* CrHfF6 (space group I4/mmm), magnetic ordering: ferromagnetic: HSE net magnetization 0.50 μB/atom
* VTiNbS6 (space group Cm): LDA net magnetization 0.00 μB/atom
* Fe5Sn2Si (space group Cmmm): AM05 (remark: not the ground state) net magnetization 0.16 μB/atom
* MnFePd2Ni4 (space group P4/mmm): LDA net magnetization 1.19 μB/atom
* CaTi2O4-type Fe3O4, external pressure of 5 GPa: GGA-PBEsol (remark: not the ground state) net magnetization 1.27 μB/atom [expt.: Fe3O4 (Fd-3m) at ambient pressure: saturation moment per atom = 0.6 μB (0 K)]
* V2CrB6 (space group P6/mmm): r2SCAN+SOC net magnetization 0.15 μB/atom
* RuIr2Ge (space group Fm-3m): r²SCAN net magnetization 0.88 μB/atom
* ZrTaCr2C4 (space group R-3m): GGA-PBEsol net magnetization 0.36 μB/atom